DFT results

The reaction C6H11* + H2 → C6H12 + H* at a full inhibitor layer of 3-hexyne (bound by hexyne + H* → C6H11*; 3.0 per nm²) on hydroxylated m-ZrO2(-111) with 4.5 bridging OH/nm² (lateral cell area 1.33 nm², under 10 Pa of gas) was studied in transition-state theory on ωB97M-V//r2SCAN+rVV10 (remark: r2SCAN+rVV10 missed its lab check on layers' densities and losses; the adsorbed and transition states count from slightly different forms of the surface; the reference surface relaxed to a lower form; with estimated vibrations), where its log10(net TOF / s⁻¹) at 150 °C, without competing reactions equals -32.8, its log10(net TOF / s⁻¹) at 250 °C, without competing reactions equals -26.1, its log10(net TOF / s⁻¹) at 350 °C, without competing reactions equals -21.6 and its log10(net TOF / s⁻¹) at 450 °C, without competing reactions equals -18.4.
The reaction Si-O + HCl → Si-Cl + H-O of one molecule with one Si-O bond in vitreous SiO2 (mean from a sample of 3 typical bonds) was studied in r2SCAN on r2SCAN+rVV10 geometries (remark: barely checked against measurements; a learned potential made the glass; probably about 0.2 eV too low, to judge by coupled cluster on molecules; at some sites the attacked bond doesn't fully break), where its transition-state energy relative to the gas-phase molecule and pristine glass equals 1.84 eV and its E_TS − E(lowest state of the molecule beside the bond) equals 1.84 eV.
Within r2SCAN, Ca(Al) in corundum (Al2O3) (lowest formation energy configuration for each q) (remark: not checked against measurements) is found to have a relaxation volume for q = -1, E_F at the VBM of 12.6 Å3, a defect relaxation volume in charge state -1 at E_F = E_CBM of 4.6 Å3, a strain derivative of the defect formation energy, dE_f/dε, for biaxial tension in the (001) plane, q = -1, E_F at the VBM of -473 meV/% and a strain coefficient of the formation energy for uniaxial stress along [100], tension positive, charge state q = -1, E_F = VBM of -167 meV/%.
Within PBEsol + Landauer transport, the 1/2[1 -1 1](1 2 1) APB in NiAl (CsCl structure) (remark: the same calculation in r2SCAN missed its lab check on pure metals' clean boundaries) is found to have a RA of 0.186 fΩ m², a ⟨R⟩, average electron reflection probability of 16.3 % and an area-normalised Landauer conductance, G/A of 0.8788 ×10¹⁵ S/m².
an isolated neutral Ge–Y atom pair (lowest electronic state identified) was studied in scalar-relativistic r2SCAN, where its ε_HOMO(R = 0.3 Å) equals -3.42 eV, its ε_HOMO(R = 0.35 Å) equals -2.89 eV, its ε_HOMO(R = 0.4 Å) equals -2.52 eV, its ε_HOMO(R = 0.45 Å) equals -3.28 eV, its ε_HOMO(R = 0.5 Å) equals -3.88 eV and its ε_HOMO(R = 0.6 Å) equals -3.26 eV.
Gd–Ge co-doped polar o-phase HfO2 (Pca2_1) with Gd on 12.5% and Ge on 6.25% of cation sites, compensated by vacancies on 3.12% of O sites (at zero stress, single quasirandom Hf26Gd4Ge2O62 supercell without domain walls, tensor axes: 1 long axis, 3 along P (P = 0 in fluorite)) was studied in HSE06 (remark: not checked against measurements), where its elastic stiffness constant C11 equals 313 GPa, its elastic stiffness constant C22 equals 365 GPa, its elastic stiffness constant C33 equals 365 GPa, its elastic stiffness constant C23 equals 122 GPa, its elastic stiffness constant C13 equals 97 GPa and its elastic stiffness constant C12 equals 126 GPa.
Within HSE06 (partly with r2SCAN force constants) + T-matrix and Boltzmann transport, O(C) in 4H-SiC (P63mc) (4H phase, 1×10²⁰ cm⁻³ defects on C h sites, charge state +2, without free-carrier scattering, orientationally averaged) (remark: the same calculation in r2SCAN missed its lab check on dopants that give free carriers) is found to have a lattice thermal conductivity at room temperature with defect scattering from the mass difference only of 467 W/(m K).
Within r2SCAN+rVV10, the reaction HfCp(NMe2)3 → C11H22HfN3* + H* (by C-H scission; HfCp(NMe2)3 = (cyclopentadienyl)tris(dimethylamido)hafnium) at a full inhibitor layer of 1,2,4-triazole (bound by triazole → C2H3N3*; 2.7 per nm²), less one molecule per cell, on clean W(110) (1.48 nm² supercell) is found to have a transition-state Bader charge of the reacting W atom of 0.41 e, a transition-state Bader charge of the reacting C atom of -0.56 e and a transition-state Bader charge of the reacting H atom of -0.17 e.
MoO2Cl2 on the bare GaN(10-10) surface (coverage 1.01 per nm², reacted: split into MoO2Cl (on Ga and N) and Cl (on Ga), 1 Mo-Cl bond opened) was studied in rev-vdW-DF2//r2SCAN+rVV10 (remark: not checked against measurements; other products may be lower), where its E_ads for reactive adsorption from the gas phase (negative if exothermic) equals -3.12 eV.
the aqueous equilibrium [TiOF4]²⁻ + HF ⇌ [TiF5(OH)]²⁻ was studied in ωB97M-V/SMD//B3LYP-D4 with no outer waters (remark: not checked against measurements, and ωB97M-V/SMD's mean absolute error on binding constants is 8.1 log units), where its log10(K_eq) at T = 25 °C equals 9.1 and its standard Gibbs energy of reaction (Δ_rG°) at 25 °C equals -51.7 kJ/mol.
Ge(i) in zincblende Si0.5Ge0.5 (an ordered alloy, charge +1, spin 1/2, about Cs symmetry, nucleus: Ge with 3 Si at 2.39 to 2.42 Å and 1 Ge at 2.48 Å, 3.19 Å from the atom with the most spin) was studied in DD-PBE0 on HSE06 geometries (remark: this charge is never the stable one; the isotropic part lacks core polarization), where its a_iso(⁷³Ge) equals -18.3 MHz and its anisotropic ⁷³Ge hyperfine coupling constant b (A∥ = a + 2b) equals -1.20 MHz.
Within PBEsol ΔSCF on r2SCAN+rVV10 geometries, a C atom (bonded to O and Ru; one of 3 alike) of gaseous tricarbonyl(2,3-dimethylbutadiene)ruthenium (Ru(dmbd)(CO)3) (single molecule in vacuum) (remark: its lab check passed, but lacked some of these elements) is found to have a binding energy E_b of the carbon 1s level with respect to the vacuum level on a scale anchored to one measured peak of 292.99 eV and a ΔBE(C 1s) vs. gas-phase CH4 (reference C bonded to 4 H) of 2.15 eV.
calcium-doped ZrO2 in the polar Pca2_1 phase, Ca on 3.12% of cation sites with compensating V_O on 1.56% of O sites (0% biaxially strained (111) film, disorder represented by a single Zr31CaO63 SQS, concerted polarization flip along the tetragonal pathway) was studied in LDA (remark: the same calculation in r2SCAN+rVV10 missed its lab check; real films switch at far lower fields), where its forward-switching intrinsic E_c, from the steepest gradient of the energy–polarization path equals 7.2 MV/cm and its theoretical intrinsic coercivity from the steepest slope of the polarization-reversal path, backward equals 6.9 MV/cm.
Within r2SCAN, Pca2_1 ZrO2:Ge with 6.25% Ge on the cation sublattice and 1.56% uncompensated O vacancies on the O sublattice (fully relaxed Zr30Ge2O63 supercell, one special quasi-random structure) (remark: not checked against measurements) is found to have a polycrystalline bulk modulus in the Hill approximation of 185 GPa and a G_VRH of 92 GPa.
Pt5Ga3 (Cmmm) (geometry optimized at the r²SCAN level, axis convention c < a < b) was studied in PBEsol (remark: the lattice has imaginary phonons at 295 K in one or more functionals), where its ρ₀λ product along a (constant mean free path approximation) equals 10.1 ×10⁻¹⁶ Ω m², its ρλ along the b axis at constant λ equals 31.3 ×10⁻¹⁶ Ω m², its c-axis ρ₀λ figure of merit in the constant-mean-free-path approximation equals 13.5 ×10⁻¹⁶ Ω m² and its ρλ product (constant mean free path, from the direction-averaged conductivity) equals 14.6 ×10⁻¹⁶ Ω m².
An O atom (neighbours Ga at 1.84 Å (which has 4 O), Ga at 1.96 Å (3 O), Zn at 2.08 Å (4 O), Zn at 2.14 Å (5 O); 3.02 Å from the defect) at an O vacancy holding two H (charge 0; as two H on metals; the missing O was bonded to 1 Ga and 3 Zn; nearest metals Zn at 2.0 Å, Zn at 2.1 Å, Ga at 2.6 Å, Zn at 2.8 Å and Zn at 3.3 Å) in amorphous phase of In-Ga-Zn-O with 1:3:6 cation stoichiometry was studied in HSE06 on r2SCAN geometries (remark: such values missed their lab check; a learned potential made the glass), where its oxygen-17 quadrupolar coupling C_Q equals -3.56 MHz and its quadrupole asymmetry parameter η equals 0.84.
Ga-substituted wurtzite ZnO (cation-site fraction 8.33%) with compensating cation vacancies (cation-site fraction 4.17%) (fully relaxed Zn42Ga4O48 supercell, one special quasi-random structure) was studied in LDA (remark: not checked against measurements), where its a equals 3.189 Å and its lattice constant c equals 5.133 Å.
Within r2SCAN+rVV10, the reaction AlCl2* + F* → AlFCl2(g) at the added Al atom (originally bonded to 5 F) on α-AlF3(01-12) with a single AlF3 ad-unit (1.92 nm² surface cell) (remark: not checked against measurements; a state may be metastable) is found to have an etch product desorption energy of 3.17 eV.
Within RPA+rSE@PBEsol//r2SCAN+rVV10, TiCl4 on the hydroxylated (-111) facet of monoclinic-phase HfO2 bearing both terminal (2.3 nm⁻²) and bridging (2.3 nm⁻²) OH (intact molecule, surface coverage 0.76 nm^-2) (remark: not checked against measurements; a bond of the surface opens) is found to have an adsorption energy, defined as E(adsorbate/surface) − E(surface) − E(free adsorbate) of -2.44 eV.
Within PBE0-D3(BJ) on r2SCAN+rVV10 geometries, the reaction Si-CH3 + HCl → Si-Cl + CH4 of one molecule with one Si-CH3 bond in porous organosilicate glass (SiCOH) with a CH3:Si ratio of 2:3 (Si27C18O45H54 model) (at a typical Si–C linkage of 1.83 Å, target Si bonded to 3 O and 1 C, leaving C to 3 H and 1 Si, with Si–C–X angles of 110°, 110° and 112°) (remark: the glass is a bond-switching model) is found to have a theoretical zone-centre energy gap of the cell prior to the molecule's arrival of 7.82 eV, a theoretical cell bandgap at the Γ point with the molecule adjacent, prior to reaction of 7.85 eV, a theoretical Γ-point band gap of the cell at the transition state of 6.82 eV and a theoretical supercell band gap at Γ in the product state of 7.87 eV.
Within rev-vdW-DF2, Ru(C2H5)* + H* -> Ru* + C2H6* on ruthenium(10-15) (remark: this method puts whole depositions too far uphill) is found to have a surface reaction energy ΔE, each adsorbate in its own cell of 0.50 eV.
interstitial H near the Al2O3/Si(001) interface (1.5 Å into the amorphous Al2O3 from interface 2, the lower (001) face of Si against Al2O3, bonded to 1 O at charge +1, bonded to 1 Si at charge -1) was studied in HISS (remark: one site in one model; its depth differs with its charge; the same calculation in HSE06 missed its lab check), where its trap energy E_T − E_V for the +1/-1 transition, referenced to the Si valence band equals 1.10 eV.
Within HSE06 on r2SCAN geometries, an O atom (bonded to 2 In, 1 Ga and 1 Zn at 1.82 to 2.45 Å) in amorphous phase of In-Ga-Zn-O with 2:1:1 cation stoichiometry (defect-free, melt-quenched sample 5) (remark: such values missed their lab check; a learned potential made the glass; the sign means little, as η is near 1) is found to have an oxygen-17 quadrupolar coupling C_Q of 2.94 MHz.
Within HSE06, a Ga atom (bonded to 4 O at 1.83 to 1.87 Å; 5.2 Å into the β-Ga2O3 from the interface) in a stack of amorphous Al2O3 film on a β-Ga2O3(-201) substrate (remark: one small model of the interface; the glass has partly ordered) is found to have an IAO partial charge on Ga in the ground state of 1.14 e.
Ar(Si) in CoSi (P213) was studied in RPBE (remark: not checked against measurements; it's magnetic in only some functionals), where its defect formation energy relative to the lowest-energy Ar site at the Co-rich limit where a native defect becomes spontaneous equals 0.00 eV, its defect formation energy relative to the lowest-energy Ar site at the Si-rich limit where a native defect becomes spontaneous equals 0.57 eV and its formation energy above that of the most favorable Ar site, for chemical potentials at the middle of their allowed range equals 0.00 eV.
the gas-phase reaction WI2 → WI + I was studied in a collision-limit estimate on ωB97M-V//PBE0-D3(BJ) (remark: not checked against measurements), where its log10(k∞,max/s⁻¹) at 200 °C equals -16.9, its log10(k∞,max/s⁻¹) at 300 °C equals -11.2 and its log10(k∞,max/s⁻¹) at 400 °C equals -7.3.
F on O's site in amorphous In-Ga-Zn oxide (In:Ga:Zn = 3:1:1) (at an O site originally bonded to Zn at 1.91 Å, In at 2.02 Å, In at 2.03 Å, Fermi level at the conduction band minimum, against ½F2 and ½O2) was studied in HSE06 (remark: a learned potential made the glass; not checked against measurements; one site in one model), where its ΔE_f (charge +1) equals -1.10 eV.
An O atom (bonded to 1 In and 2 Zn; 3.08 Å from the defect) at an O vacancy holding one H (charge -1; as H on metal; the missing O was bonded to 1 In and 2 Ga; nearest metals Ga at 1.6 Å, Ga at 1.8 Å, In at 2.3 Å, Zn at 3.2 Å and Zn at 3.2 Å) in a-InGaZnO4 (low density, 4.75 g/cc) was studied in LAK on r2SCAN geometries (remark: such values missed their lab check; a learned potential made the glass; metals trap two of the electrons, and in HSE06 such forms are almost never as stable as charge +1), where its oxygen-17 quadrupolar coupling C_Q equals 3.58 MHz.
Within B3LYP-D4/C-PCM, the second intermediate in the aqueous cleavage of the Si-N bond of Si(CH3)(NH2)2-NHSiH3 (a cluster model of SiCN) by HF with H3O⁺ (3 further explicit waters, etchant at 1 mol/L, its parts already together, associative path; at this point: adduct) is found to have a Si–N distance to the leaving group of 1.778 Å, a new Si–F bond length of 1.755 Å and a ∠(new ligand–central atom–leaving group) of 88 degrees.
Er(Si) in α-Si3N4 (6c site, 4 nitrogen neighbours, average distance 1.74 Å, chemical potentials fixed at the pure-element values) was studied in r2SCAN with HSE06 band edges (remark: not converged with the cell's size; the guest's 4f shell is frozen; not checked against measurements), where its defect formation energy with E_F halfway between the VBM and CBM equals 1.30 eV and its defect charge state q (E_F at midgap) equals -1 e.
TiO2 (rutile, 12 f.u.) with Sc-for-Ti substitution (×3) and interstitial Sc (×1) (stress-free P1 structure, lowest-energy arrangement identified) was studied in r2SCAN+rVV10 (remark: not checked against measurements; the rutile cell can't hold a distortion that may lower it), where its average length of the bonds to titanium equals 1.928 Å, its shortest bond distance involving titanium equals 1.751 Å, its effective number of nearest neighbors around Ti equals 5.1, its maximum titanium offset with respect to its site in the ideal structure equals 0.41 Å, its average length of the bonds to scandium equals 2.087 Å and its shortest bond distance involving scandium equals 1.957 Å.
polar orthorhombic (Pca21) Hf0.5Zr0.5O2 with Te on 6.25% of the cation sites (stress-free, single Hf15Zr15Te2O64 special quasirandom structure, collective polarization reversal through the Pbcm intermediate with oxygen crossing the cation planes) was studied in r2SCAN+rVV10, where its mean anion shift relative to the cation sublattice equals 0.712 Å and its effective charge of an anion over its travel equals -2.09 e.